With r2SCAN+rVV10 shifted to the HSE06 gap, we obtain for RbK2OI (No. 123) a calculated onset above band gap of 0.20 eV, an onset of direct absorption at 10 per μm of 4.64 eV, a direct absorption at 589 nm of 0.51 per μm and an efficiency of an ideal solar cell 0.5 μm thick by direct absorption of 16.6 %.